DFT results

When P substituting for Bi in tetragonal zircon BiVO4 in I41/amd (1 in 6) is calculated with GGA-PBEsol, the theoretical widest gap near the Fermi level is 1.946 eV and the theoretical gap between filled and empty levels is 1.946 eV.
We ran r2SCAN0 on a neutral As-site vacancy (V(As)) in gallium aluminum arsenide GaAl₃As₄ in I4̄2m, No. 121 (supercell of 32 atoms) (remark: doubtful) and found that its theoretical widest gap near the Fermi level is 0.990 eV, its net spin moment of the cell is 0.500 μB and its largest spin moment on one atom is 0.049 μB. In the lab, undoped Ga0.25Al0.75As (alloy, F-43m) shows a band gap of 2.0 eV (300 K, indirect, Schottky barrier photoresponse).
When a Cd dopant on a Mg site (Cd(Mg)) in antifluorite Mg₂C (1/32 substitution) is calculated with HSE, the theoretical widest gap near the Fermi level is 1.441 eV and the theoretical gap between filled and empty levels is 1.441 eV.
When KAlSiO₄ in I4̄, No. 82 is calculated with SOGGA11-X, the theoretical widest gap near the Fermi level is 8.342 eV and the theoretical gap between filled and empty levels is 8.342 eV.